Si<sub>0.69</sub>La<sub>0.21</sub>Al<sub>0.1</sub>O<sub>0.738</sub>N<sub>0.738</sub> glass | r²SCAN+rVV10 (remark: a learned potential made the glass) | specific heat capacity in the harmonic approximation at 500 K: 0.677 J/g·K | specific heat capacity in the harmonic approximation at 600 K: 0.718 J/g·K
amorphous Si17Te56Se27 | r²SCAN+rVV10 (remark: a learned potential made the glass) | specific heat capacity in the harmonic approximation at 500 K: 0.249 J/g·K | specific heat capacity in the harmonic approximation at 600 K: 0.251 J/g·K
43.4In<sub>2</sub>O<sub>3</sub>·26.4WO<sub>3</sub>·11.6Al<sub>2</sub>O<sub>3</sub>·18.6SiO<sub>2</sub> glass | r²SCAN+rVV10 (remark: a learned potential made the glass) | specific heat capacity in the harmonic approximation at 100 K: 0.170 J/g·K | specific heat capacity in the harmonic approximation at 150 K: 0.246 J/g·K | specific heat capacity in the harmonic approximation at 200 K: 0.306 J/g·K | specific heat capacity in the harmonic approximation at 250 K: 0.352 J/g·K | specific heat capacity in the harmonic approximation at 300 K: 0.387 J/g·K | specific heat capacity in the harmonic approximation at 400 K: 0.435 J/g·K
48.2ZnO·20.5In<sub>2</sub>O<sub>3</sub>·31.3SnO<sub>2</sub> glass | r²SCAN+rVV10 (remark: a learned potential made the glass) | specific heat capacity in the harmonic approximation at 500 K: 0.463 J/g·K | specific heat capacity in the harmonic approximation at 600 K: 0.476 J/g·K
Ge<sub>44</sub>Se<sub>56</sub> glass | r²SCAN+rVV10 (remark: a learned potential made the glass) | specific heat capacity in the harmonic approximation at 100 K: 0.228 J/g·K | specific heat capacity in the harmonic approximation at 150 K: 0.272 J/g·K | specific heat capacity in the harmonic approximation at 200 K: 0.293 J/g·K | specific heat capacity in the harmonic approximation at 250 K: 0.305 J/g·K | specific heat capacity in the harmonic approximation at 300 K: 0.311 J/g·K | specific heat capacity in the harmonic approximation at 400 K: 0.318 J/g·K
40.8La<sub>2</sub>O<sub>3</sub>·59.2SiO<sub>2</sub> glass | r²SCAN+rVV10 (remark: a learned potential made the glass) | specific heat capacity in the harmonic approximation at 500 K: 0.488 J/g·K | specific heat capacity in the harmonic approximation at 600 K: 0.508 J/g·K
amorphous As32Se68 | r²SCAN+rVV10 (remark: a learned potential made the glass) | specific heat capacity in the harmonic approximation at 500 K: 0.315 J/g·K | specific heat capacity in the harmonic approximation at 600 K: 0.317 J/g·K
amorphous B57Mg19Al18Si6 oxide | r²SCAN+rVV10 (remark: a learned potential made the glass) | specific heat capacity in the harmonic approximation at 500 K: 1.14 J/g·K | specific heat capacity in the harmonic approximation at 600 K: 1.22 J/g·K
Ge<sub>34</sub>Si<sub>23</sub>Se<sub>43</sub> glass | r²SCAN+rVV10 (remark: a learned potential made the glass) | specific heat capacity in the harmonic approximation at 100 K: 0.225 J/g·K | specific heat capacity in the harmonic approximation at 150 K: 0.282 J/g·K | specific heat capacity in the harmonic approximation at 200 K: 0.316 J/g·K | specific heat capacity in the harmonic approximation at 250 K: 0.336 J/g·K | specific heat capacity in the harmonic approximation at 300 K: 0.348 J/g·K | specific heat capacity in the harmonic approximation at 400 K: 0.362 J/g·K
Ge<sub>43</sub>Si<sub>21</sub>S<sub>36</sub> glass | r²SCAN+rVV10 (remark: a learned potential made the glass) | specific heat capacity in the harmonic approximation at 100 K: 0.257 J/g·K | specific heat capacity in the harmonic approximation at 150 K: 0.342 J/g·K | specific heat capacity in the harmonic approximation at 200 K: 0.395 J/g·K | specific heat capacity in the harmonic approximation at 250 K: 0.428 J/g·K | specific heat capacity in the harmonic approximation at 300 K: 0.450 J/g·K | specific heat capacity in the harmonic approximation at 400 K: 0.474 J/g·K
amorphous Si88Ti12 oxide | r²SCAN+rVV10 (remark: a learned potential made the glass; the cells have voids) | specific heat capacity in the harmonic approximation at 500 K: 0.945 J/g·K | specific heat capacity in the harmonic approximation at 600 K: 1.01 J/g·K
non-crystalline Fe<sub>67</sub>Y<sub>18</sub>B<sub>15</sub> | r2SCAN (remark: a learned potential made the glass) | specific heat capacity in the harmonic approximation at 100 K: 0.239 J/g·K | specific heat capacity in the harmonic approximation at 150 K: 0.317 J/g·K | specific heat capacity in the harmonic approximation at 200 K: 0.361 J/g·K | specific heat capacity in the harmonic approximation at 250 K: 0.388 J/g·K | specific heat capacity in the harmonic approximation at 300 K: 0.405 J/g·K | specific heat capacity in the harmonic approximation at 400 K: 0.425 J/g·K
60Al<sub>2</sub>O<sub>3</sub>·40Ta<sub>2</sub>O<sub>5</sub> glass | r²SCAN+rVV10 (remark: a learned potential made the glass) | specific heat capacity in the harmonic approximation at 500 K: 0.516 J/g·K | specific heat capacity in the harmonic approximation at 600 K: 0.540 J/g·K
Ge<sub>25</sub>As<sub>40</sub>Se<sub>35</sub> glass | r²SCAN+rVV10 (remark: a learned potential made the glass) | specific heat capacity in the harmonic approximation at 100 K: 0.220 J/g·K | specific heat capacity in the harmonic approximation at 150 K: 0.268 J/g·K | specific heat capacity in the harmonic approximation at 200 K: 0.291 J/g·K | specific heat capacity in the harmonic approximation at 250 K: 0.304 J/g·K | specific heat capacity in the harmonic approximation at 300 K: 0.311 J/g·K | specific heat capacity in the harmonic approximation at 400 K: 0.319 J/g·K
Ge<sub>13</sub>As<sub>38</sub>Se<sub>49</sub> glass | r²SCAN+rVV10 (remark: a learned potential made the glass) | specific heat capacity in the harmonic approximation at 500 K: 0.319 J/g·K | specific heat capacity in the harmonic approximation at 600 K: 0.321 J/g·K
amorphous Ge35Sb14Se29Te22 | r²SCAN+rVV10 (remark: a learned potential made the glass) | specific heat capacity in the harmonic approximation at 100 K: 0.202 J/g·K | specific heat capacity in the harmonic approximation at 150 K: 0.232 J/g·K | specific heat capacity in the harmonic approximation at 200 K: 0.246 J/g·K | specific heat capacity in the harmonic approximation at 250 K: 0.253 J/g·K | specific heat capacity in the harmonic approximation at 300 K: 0.257 J/g·K | specific heat capacity in the harmonic approximation at 400 K: 0.261 J/g·K
Al<sub>0.48</sub>Hf<sub>0.42</sub>Si<sub>0.05</sub>Zr<sub>0.05</sub>O<sub>1.012</sub>N<sub>0.499</sub> glass | r²SCAN+rVV10 (remark: a learned potential made the glass) | specific heat capacity in the harmonic approximation at 100 K: 0.134 J/g·K | specific heat capacity in the harmonic approximation at 150 K: 0.212 J/g·K | specific heat capacity in the harmonic approximation at 200 K: 0.278 J/g·K | specific heat capacity in the harmonic approximation at 250 K: 0.331 J/g·K | specific heat capacity in the harmonic approximation at 300 K: 0.372 J/g·K | specific heat capacity in the harmonic approximation at 400 K: 0.427 J/g·K
Si-Ca-B-O-N glass (cation ratio Si:Ca:B = 68:26:6, N/(N+O) = 0.45) | r²SCAN+rVV10 (remark: a learned potential made the glass) | specific heat capacity in the harmonic approximation at 100 K: 0.243 J/g·K | specific heat capacity in the harmonic approximation at 150 K: 0.394 J/g·K | specific heat capacity in the harmonic approximation at 200 K: 0.521 J/g·K | specific heat capacity in the harmonic approximation at 250 K: 0.628 J/g·K | specific heat capacity in the harmonic approximation at 300 K: 0.716 J/g·K | specific heat capacity in the harmonic approximation at 400 K: 0.846 J/g·K
amorphous Sn50In18Si18Ga14 oxide | r²SCAN+rVV10 (remark: a learned potential made the glass) | specific heat capacity in the harmonic approximation at 500 K: 0.497 J/g·K | specific heat capacity in the harmonic approximation at 600 K: 0.517 J/g·K
amorphous Hf51Sc49 oxide | r²SCAN+rVV10 (remark: a learned potential made the glass) | specific heat capacity in the harmonic approximation at 100 K: 0.143 J/g·K | specific heat capacity in the harmonic approximation at 150 K: 0.224 J/g·K | specific heat capacity in the harmonic approximation at 200 K: 0.288 J/g·K | specific heat capacity in the harmonic approximation at 250 K: 0.335 J/g·K | specific heat capacity in the harmonic approximation at 300 K: 0.369 J/g·K | specific heat capacity in the harmonic approximation at 400 K: 0.412 J/g·K
In<sub>17</sub>As<sub>35</sub>Se<sub>48</sub> glass | r²SCAN+rVV10 (remark: a learned potential made the glass) | specific heat capacity in the harmonic approximation at 500 K: 0.293 J/g·K | specific heat capacity in the harmonic approximation at 600 K: 0.295 J/g·K
Al<sub>0.89</sub>Si<sub>0.11</sub>O<sub>0.622</sub>N<sub>0.622</sub> glass | r²SCAN+rVV10 (remark: a learned potential made the glass) | specific heat capacity in the harmonic approximation at 500 K: 1.00 J/g·K | specific heat capacity in the harmonic approximation at 600 K: 1.06 J/g·K
amorphous Hf50Lu28La22 oxide | r²SCAN+rVV10 (remark: a learned potential made the glass) | specific heat capacity in the harmonic approximation at 100 K: 0.128 J/g·K | specific heat capacity in the harmonic approximation at 150 K: 0.183 J/g·K | specific heat capacity in the harmonic approximation at 200 K: 0.225 J/g·K | specific heat capacity in the harmonic approximation at 250 K: 0.255 J/g·K | specific heat capacity in the harmonic approximation at 300 K: 0.276 J/g·K | specific heat capacity in the harmonic approximation at 400 K: 0.303 J/g·K
78ZnO·22In<sub>2</sub>O<sub>3</sub> glass | r²SCAN+rVV10 (remark: a learned potential made the glass) | specific heat capacity in the harmonic approximation at 500 K: 0.489 J/g·K | specific heat capacity in the harmonic approximation at 600 K: 0.502 J/g·K